Simulation summary

Formula & Space group & Functional & Remark & Energy of mixing from Nb and W in the Im-3m structure [meV/atom] \\
\hline
Nb$_3$W & Fm$\bar{3}$m & GGA-PBE & doubtful: it includes the strain energy of another functional's geometry & -24.51 \\